First-principles data

Within r2SCAN, Li2In [Cmcm] is found to have an E_form of -0.4 eV atom⁻¹.

Within r2SCAN, FeCoAs [No. 189] is found to have a net magnetic moment μ of 0.0 Bohr magnetons per atom.

Within r2SCAN, the (01-18) surface of CaTa2N2 [R-3m] is found to have a work function φ of 2.8 eV.

Within r²SCAN+rVV10, CdBeSeS [No. 9] is found to have an E_form of -0.9 eV atom⁻¹.

Sc2CSe(10-10) [No. 194] was studied in r2SCAN, where its work function φ equals 4.3 eV.

Within the study of a defect (r²SCAN, against HSE06's band edges), interstitial H in Zn2SnGeAs4 [I-4] is found to have a ΔH_f of the defect at E_F = E_VBM + E_g/2 in its most favorable growth limit of 1.61 eV.

Within r²SCAN+rVV10, SrPrInS4 [Pnma] is found to have a K_0 of 65 GPa.

Within HSE06, copper aluminum ditelluride (CuAlTe2) [No. 26] is found to have a theoretical band gap of 1.7 eV. In experiments on CuAlTe2 (I-42d), the band gap is 2.06 eV.

CsHfAsS [No. 11] was studied in r2SCAN, where its theoretical band gap equals 0.4 eV.

Mg10Mn3O16 [No. 12] was studied in r²SCAN+U, where its K_0 equals 142 GPa.

Bi2SiO4 [No. 68] was studied in r²SCAN+rVV10, where its E_form equals -1.8 eV atom⁻¹.

Ti2Ge [No. 62] was studied in r2SCAN, where its theoretical band gap equals 0.0 eV.

TiRu4Si5(001) [No. 123] was studied in r2SCAN, where its surface formation energy equals 2.3 J m⁻².

Within PBEsol, Nb2Si [P6222] is found to have a calculated density of 7.40 g/cm^3, an energy above the convex hull of competing phases of 28 meV/atom and a DOS at the Fermi level of 0.66 per eV per atom.

Ba4Lu6O13 [No. 45] was studied in the study of doping limits (r²SCAN, against HSE06's band edges), where its p-type doping limit relative to the valence band maximum equals 0.39 eV.

Within r2SCAN, Sr16Sn7PoO32(100) [No. 10] is found to have a surface formation energy of 0.9 J m⁻².